Task: estimate the rVV10 result for SiNH6F [R3m] (remark: without LO-TO splitting).
Answer: ω_max(Γ) 2856 cm-1

Task: estimate the DFT (PBEsol) result for Ga6N2P2SbAs [P1] (remark: without LO-TO splitting).
Answer: ω_max(Γ) 582 cm-1

Q: What does DFT (PBEsol) give for ZrMn2As2 [I4/mmm] (remark: without LO-TO splitting)?
A: The ω_max(Γ) is 314 cm-1.

Q: What does DFT (PBEsol) give for Cr3MnAl2 [P4mm] (using the Cr3MnGa2 cell parameters) (remark: without LO-TO splitting)?
A: The ω_max(Γ) is 420 cm-1.

Q: What does DFT (PBEsol) give for WO2 [Fm-3m] (at 10 gigapascals) (remark: without LO-TO splitting)?
A: The ω_max(Γ) is 582 cm-1.

Q: What does rVV10 give for Se4O9 [R-3] (-3% biaxial strain in the (0001) plane) (remark: without LO-TO splitting)?
A: The ω_max(Γ) is 704 cm-1.

Task: estimate the DFT (PBEsol) result for GaAlN2 [P3m1] (remark: without LO-TO splitting).
Answer: ω_max(Γ) 700 cm-1

Task: estimate the optB88-vdW result for Ag2NiAl3 [P4/mmm] (remark: without LO-TO splitting).
Answer: ω_max(Γ) 320 cm-1